Calculated properties

Formula & Space group & System & Functional & a-axis κ$_{ph}$ within one 100 nm crystallite [W/mK] & b-axis κ$_{ph}$ within one 100 nm crystallite [W/mK] & c-axis κ$_{ph}$ within one 100 nm crystallite [W/mK] \\
\hline
Cu6GeMoS8 & P63mc & at 600 K & r²SCAN & 1.8 & 1.8 & 1.5 \\